Calculated properties

We ran DFT (PBEsol) on tetragonal ordered VMn2Ge0.5Si0.5 [P4/mmm] (P4/mmm order with 67% unlike pairs) and found that its net magnetization is 0.22 Bohr magnetons per atom.

We ran PBEsol+U on monoclinic UTi2O6 (uranium titanium oxide) [C2/m] and found that its maximum site-projected spin moment is 2.011 μ_B.

We ran HSE06 hybrid DFT on trigonal Mg3Cd2HgSe6 (magnesium cadmium mercury selenide) [P3m1] and found that its electron band mass is 0.14 m₀.

We ran DFT (PBEsol) on hexagonal LiAgC2 (lithium silver carbide) [P-6m2] (+3% biaxial strain in the (0001) plane, other dimensions held) and found that its hole effective mass m_h* harmonically averaged over directions is 1.375 m₀, its energy relative to the unstrained structure is 2.807 meV per atom and its mean in-plane normal stress in the tension-positive convention is 1.450 GPa.

When rhombohedral Ta-Ti-Al compound TaTiAl10 [R-3] (-1.5% biaxial strain in the (11-20) plane, other dimensions held) is calculated with r2SCAN meta-GGA, the electronic density of states near the Fermi level (within about 0.4 eV) is 0.412 states/eV per atom, the energy relative to the unstrained structure is 6.756 meV per atom and the mean in-plane normal stress in the tension-positive convention is -4.638 GPa.

When monoclinic Ru-Ir-Ni-Al compound RuIrNi3Al5 [Cm] is calculated with SevenNet-0 (machine-learned potential), the V/N is 14.0 Å³ per atom.

We ran SCAN+rVV10 on Au2AgPd7Sn2 [Cm] (remark: doubtful: it includes the strain energy of another functional's geometry) and found that its ΔE_f is -0.27 eV atom⁻¹.

When monoclinic Ta-Nb-Ru-Co compound TaNb2Ru8Co [Cm] is calculated with SCAN, the electronic density of states near the Fermi level (within about 0.4 eV) is 1.080 states/eV per atom.

When trigonal ordered In0.5Al0.5S0.25Te0.75 [P3m1] (+2% biaxial strain in the (0001) plane, other dimensions held) is calculated with r²SCANh, the calculated energy gap is 1.14 eV.

We ran DFT-LDA on triclinic C18H12N2S2 [P-1] and found that its hole effective mass m_h* harmonically averaged over directions is 1.449 m₀.

When tetragonal ZrTaNi2Ge4 (zirconium tantalum nickel germanide) [P4mm] is calculated with DFT (PBEsol), the V/N is 15.1 Å³ per atom.

When FeIr2Zn [P4/mmm] (+3% biaxial strain in the (001) plane, other dimensions held) is calculated with WC, the net magnetization is 0.00 Bohr magnetons per atom.

When orthorhombic MgBeZn2Se4 (magnesium beryllium zinc selenide) [Aem2] is calculated with DFT (PBEsol), the electron band mass is 0.15 m₀.

When Ca5PdCd4 [P4/mmm] is calculated with DFT (PBEsol), the lowest optical phonon frequency at Γ (imaginary shown as negative) is 38.05 cm^-1.

When CuFe2CoNi [P4mm] is calculated with PET-OMat-S (machine-learned potential), the incompressibility is 148 GPa.

When trigonal ordered Hf0.5Ti1.5Sn [P-3m1] (P-3m1 order with 57% unlike pairs) is calculated with rSCAN (remark: doubtful: it includes the strain energy of another functional's geometry), the relative energy vs. P-6m2 ordering is -72.38 meV per atom.